Calculated properties

clean (100) surface of TiN, reaction iPrOH → OiPr* + H* (by O-H scission, with the H going to the surface's N; iPrOH = isopropanol), cell footprint 1.16 nm² by rev-vdW-DF2//r2SCAN+rVV10 (remark: not checked against measurements; its electronic state is in doubt) → reaction energy (from the separated reactants to the adsorbed products) -0.68 eV